First-principles data

When gadolinium aluminate perovskite is calculated with HSE06, the largest atomic moment is 6.87 μB, the magnetisation is 0.00 T and the lead of parallel spins over the best other order is -1 meV per magnetic atom. In experiments on it, the ordered moment is 6.1 μB (for Gd, below 0.83 of the Néel temperature, neutron diffraction). We ran r2SCAN on ErCoSi (No. 62) (remark: 4f moments left out) and found that its largest atomic moment is 0.96 μB, its magnetisation is 0.00 T, its size of the spin polarisation at Fermi level is 0.00 % and its lead of parallel spins over the best other order is -26.6 meV per magnetic atom. When V5Ge3 (No. 193) is calculated with r2SCAN, the largest atomic moment is 1.47 μB, the magnetisation is 0.17 T and the size of the spin polarisation at Fermi level is 20 %. We ran r2SCANh on MnRu15ZnGe15 (No. 146) and found that its largest atomic moment is 3.82 μB and its magnetisation is 0.08 T. We ran r2SCAN+rVV10 on K2RuH6 (Fm-3m) (remark: the magnetic order is undecided) and found that its largest atomic moment is 1.05 μB, its magnetisation is 0.00 T and its lead of parallel spins over the best other order is 0.0 meV per magnetic atom. We ran r2SCAN on Nb2FeAl3 (R-3m) and found that its largest atomic moment is 2.44 μB, its magnetisation is 0.34 T, its size of the spin polarisation at Fermi level is 16 % and its lead of parallel spins over the best other order is 44 meV per magnetic atom. When Ti4GaGe (No. 174) is calculated with r2SCAN, the largest atomic moment is 0.60 μB, the magnetisation is 0.00 T, the size of the spin polarisation at Fermi level is 0.00 % and the lead of parallel spins over the best other order is -11 meV per magnetic atom. When Sr5Si3F (No. 140) is calculated with r2SCAN, the largest atomic moment is 0.09 μB, the magnetisation is 0.04 T, the size of the spin polarisation at Fermi level is 67 % and the lead of parallel spins over the best other order is 9 meV per magnetic atom. We ran r2SCAN+U on PtTa16Mo7O48 (Cm) (remark: the magnetic order is undecided) and found that its largest atomic moment is 1.84 μB, its magnetisation is 0.11 T and its lead of parallel spins over the best other order is -4 meV per magnetic atom. We ran r2SCAN on Sr15Co2Sc2Ti6O35 (No. 2) and found that its largest atomic moment is 1.39 μB, its magnetisation is 0.00 T and its lead of parallel spins over the best other order is -2.8 meV per magnetic atom. When perovskite-type CdVO3 is calculated with r2SCAN+U, the largest atomic moment is 0.79 μB, the magnetisation is 0.00 T and the lead of parallel spins over the best other order is -19 meV per magnetic atom. When CuCd2(BF4)2F6 (No. 2) is calculated with HSEsol (remark: the magnetic order is undecided), the largest atomic moment is 0.56 μB, the magnetisation is 0.00 T and the lead of parallel spins over the best other order is -1 meV per magnetic atom. We ran r2SCAN+U on Mg8V15O29(BO3) (No. 1) and found that its largest atomic moment is 1.53 μB, its magnetisation is 0.00 T and its lead of parallel spins over the best other order is -22 meV per magnetic atom. When iron diboride (No. 59) is calculated with r2SCAN, the largest atomic moment is 0.46 μB, the magnetisation is 0.00 T, the size of the spin polarisation at Fermi level is 0.00 % and the lead of parallel spins over the best other order is -14 meV per magnetic atom. We ran r2SCAN on CoSb2 (P21/c) (remark: the magnetic order is undecided) and found that its largest atomic moment is 0.67 μB, its magnetisation is 0.03 T, its size of the spin polarisation at Fermi level is 17 % and its lead of parallel spins over the best other order is 3 meV per magnetic atom. When KLiCa2Mn2V4(PO4)6 (P1) is calculated with r2SCAN+U, the largest atomic moment is 4.30 μB, the magnetisation is 0.00 T and the lead of parallel spins over the best other order is -39 meV per magnetic atom. We ran r2SCAN on Sc2MgMn2Ni2Cu2Sb5 (R3m) (remark: the magnetic order is undecided) and found that its largest atomic moment is 4.12 μB, its magnetisation is 0.39 T, its size of the spin polarisation at Fermi level is 52 % and its lead of parallel spins over the best other order is 1 meV per magnetic atom. We ran r2SCAN+U on Ba4CaLaFe6O16 (P4/mmm) and found that its largest atomic moment is 3.88 μB, its magnetisation is 0.29 T and its lead of parallel spins over the best other order is -154 meV per magnetic atom. When Cr5Si (No. 65) is calculated with r2SCAN, the largest atomic moment is 2.23 μB, the magnetisation is 0.00 T, the size of the spin polarisation at Fermi level is 0.00 % and the lead of parallel spins over the best other order is -115 meV per magnetic atom. We ran r2SCAN on MnNi12Si12 (No. 47) and found that its largest atomic moment is 3.55 μB, its magnetisation is 0.00 T, its size of the spin polarisation at Fermi level is 0.00 % and its lead of parallel spins over the best other order is -48 meV per magnetic atom. We ran r2SCAN on Fe6Si2P (No. 189) and found that its largest atomic moment is 2.46 μB, its magnetisation is 1.38 T, its size of the spin polarisation at Fermi level is 63 % and its lead of parallel spins over the best other order is 63 meV per magnetic atom. When ordered Sc9Co4Ga2Ge0.5Si0.5 (No. 123) is calculated with r2SCAN (remark: the magnetic order is undecided), the largest atomic moment is 1.42 μB, the magnetisation is 0.19 T, the size of the spin polarisation at Fermi level is 52 % and the lead of parallel spins over the best other order is -1 meV per magnetic atom. We ran r2SCAN on Sr2LaCu2O7 (No. 139) and found that its largest atomic moment is 0.33 μB, its magnetisation is 0.00 T, its size of the spin polarisation at Fermi level is 0.00 % and its lead of parallel spins over the best other order is -17 meV per magnetic atom. When Ca3Cu12NiO16 (No. 42) is calculated with HSE06, the largest atomic moment is 0.68 μB, the magnetisation is 0.00 T and the lead of parallel spins over the best other order is -43 meV per magnetic atom.